Compound; Space group; System; Theory; Remark; ΔEf [eV atom⁻¹]
Zn2HgSeTe2; I-4m2; -; PBEsol+D3; -; -0.22
Zr3Ga2; P4/mbm; -; PET-MAD-S 1.6 (machine-learned potential); -; -0.62
CoCu; Pm-3m; -; PW91; doubtful: it includes the strain energy of another functional's geometry; 0.30
Ag4Cl3Br; P4/mmm; -; GGA-PBEsol; -; -0.27
ThSbS; P4/nmm; -; r²SCAN+SOC; -; -1.54
PbTiO2Se; P4/mmm; -; GGA-PBEsol; -; -1.62
Hf2NbCN2; I4mm; -; MACE-MPA-0 (machine-learned potential); -; -1.34
Ga2Al3BN6; P3m1; -; GGA-PBEsol; doubtful: it includes the strain energy of another functional's geometry; -1.00
W2VGe2Si4; C2/m; -; MS2; doubtful: it includes the strain energy of another functional's geometry; -0.19
RuBi2FeO6; C2/m; -; GGA-PBEsol; -; -1.03
Y2Sc3N5; Immm; -; LDA; doubtful: it includes the strain energy of another functional's geometry; -2.15
AgAuClBr; P3m1; -; GGA-PBE; doubtful: it includes the strain energy of another functional's geometry; -0.22
IrPtCu; P3m1; -; r²SCAN; doubtful: it includes the strain energy of another functional's geometry; 0.04
La2PtAlPb2; Imm2; -; GGA-PBE; -; -0.55
GeSi9; I-4; -; GGA-PBEsol; -; 0.00
Re3WS4Se4; -; ultrathin sheet; PET-OMAD-S (machine-learned potential); -; -0.40
Ag2AuSn; P3m1; -; PET-OMat-S (machine-learned potential); -; 0.04
CdZnSnGeO6; R3; -; SevenNet-l3i5 (machine-learned potential); -; -1.46
B4N3P; P-43m; -; PET-OMAD-S (machine-learned potential); -; -0.65
Mg5ZnO6; C2/m; -; SevenNet-0 (machine-learned potential); -; -2.50
P4O4SeTe; C2/m; -; MACE-MPA-0 (machine-learned potential); doubtful: it includes the strain energy of another functional's geometry; -0.69
HfZrN2; P-3m1; -; GGA-PBE; doubtful: it includes the strain energy of another functional's geometry; -1.92
SnGe3Se2Te2; C2/m; -; LAK; doubtful: it includes the strain energy of another functional's geometry; 0.06
MgAgCd2; Fm-3m; -; PET-OMat-S (machine-learned potential); -; -0.08